Computed values

According to GGA-PBE, Sc4AlGaN6 (Cm) (remark: doubtful: it includes the strain energy of another functional's geometry) has an energy of mixing from Sc2AlN3 and Sc2GaN3 in the Cmc21 structure of 2.270 meV/atom.